monoclinic Pt4GeSi3 (space group Pm), +0.5% biaxial strain in the (010) plane by PW91 -> density of states within about 0.2 eV of the Fermi level 0.234 states/eV per atom
orthorhombic PdCdSi (space group Fmmm), at 4.5 GPa by PBEsol -> lattice constant a 5.408 Å, lattice constant b 7.823 Å, lattice constant c 9.141 Å, density 8.482 g/cm³, mean distance to the nearest neighbour 2.610 Å, shortest distance from Pd to its first shell of neighbours 2.570 Å
monoclinic TiCl4 (space group P2/c) by r²SCAN+D3(BJ) -> calculated band gap 2.71 eV
trigonal Ga2AlN2P (space group P3m1) by WC -> calculated band gap 0.00 eV
orthorhombic HfZrTi2O8 (space group C222) by PET-OMat-S (machine-learned potential) -> volume 13.0 Å³/atom
rocksalt MgS (space group Fm-3m) by WC -> hole mass (harmonic mean over directions) 0.488 m_e
rhombohedral Hf2Si3CGe4 (space group R3m) by r2SCAN (remark: doubtful: it includes the strain energy of another functional's geometry) -> formation energy 0.30 eV/atom
orthorhombic FeTeSe (space group Pmn21), +2% biaxial strain in the (001) plane, other dimensions held by PET-OMat-S (machine-learned potential) -> energy relative to the unstrained cell 12.48 meV/atom, mean in-plane stress, positive in tension 5.060 GPa